DFT results

With DFT-PBE, we obtain for MgSO4 (I-4) a crystal density of 1.86 g/cm3 and an E_coh of 4.75 eV per atom. When MgSO4 (orthorhombic) is measured, the density is 2.93 g/cm³ (observed density). When MgSO4 (phase not stated) is measured, the cohesive energy is 2708.1 kJ/mol (298 K). Calculations on BaPbTi2O6 (I4mm) with DFT-r2SCAN yield a crystal density of 6.83 g/cm3 and an energy relative to competing phases of 5 meV atom⁻¹. Calculations on CuO (P42/mmc) with r2SCAN+rVV10 yield a crystal density of 6.20 g/cm3, an energy relative to competing phases of 10 meV atom⁻¹ and an E_coh of 4.28 eV per atom. When CuO (C2/c) is measured, the cohesive energy is 744.8 kJ/mol (standard enthalpy of atomisation at 298 K). When CuO (tenorite, C2/c) is measured, the density is 6.509 g/cm³ (299 K, X-ray density). With DFT-r2SCAN, we obtain for RbBePO4 (Pna21) a crystal density of 3.39 g/cm3, an energy relative to competing phases of -89 meV atom⁻¹ and an E_coh of 5.45 eV per atom. With DFT-r2SCAN, we obtain for Mg2NCl (R3m) a crystal density of 2.84 g/cm3, an energy relative to competing phases of 71 meV atom⁻¹ and an E_coh of 3.69 eV per atom. With r2SCAN+rVV10, we obtain for KNbBr6 (I-4) a crystal density of 3.79 g/cm3, an energy relative to competing phases of 12 meV atom⁻¹ and an E_coh of 3.32 eV per atom. Calculations on Li7Fe9O16 (P-1) with r2SCAN+U yield a crystal density of 4.51 g/cm3 and an energy relative to competing phases of 26 meV atom⁻¹. With r2SCAN+rVV10, we obtain for Ag2PdCl6 (Fm-3m) a crystal density of 4.48 g/cm3, an energy relative to competing phases of 163 meV atom⁻¹ and an E_coh of 2.58 eV per atom.